DFT-r2SCAN predicts that the In_Cu–Pd_Cu defect pair in Cu (Fm-3m) (cell with 108 lattice sites, actual separation 3.53 Å, nominal site separation 3.57 Å, 4 mutual host neighbours) (remark: this method missed its lab check on indium's pairs in Cu and Ag) has a binding energy Eb (positive values indicate an attractive interaction) of 0.037 eV.
DFT-r2SCAN predicts that the N_i-O_i defect pair in Al (Fm-3m) (108-site supercell, pair separation 2.75 Å, 1 common host neighbor, N coordinated by 4 Al and O by 4 Al) (remark: not checked against measurements; the interaction reaches far, so further shells and periodic images may matter) has a binding energy Eb (positive values indicate an attractive interaction) of 0.374 eV.
PBEsol on rescaled r²SCAN geometries gives interstitial C paired with Ti substituting for Ir in Ir (Fm-3m) (supercell with 108 lattice sites) (remark: not checked against measurements; the interaction reaches far, so further shells and periodic images may matter) a binding energy (most stable structure identified, positive for attraction and negative for repulsion) of 0.310 eV.
HSE06+rVV10 on r²SCAN+rVV10 geometries predicts that a single Mo atom on unsupported graphene with a 5-7-7-5 Stone-Wales defect (remark: the same calculation in r2SCAN+rVV10 missed its lab check) has a maximum binding energy over all sites, relative to the free atom (positive = bound) of 1.31 eV, an energy at the penetration transition state, referenced to the free atom of 1.88 eV, an energy at the most stable site relative to an adatom on the pristine sheet of -1.04 eV and a ΔETS for passing through the sheet (ref. adatom on pristine sheet) of 2.14 eV.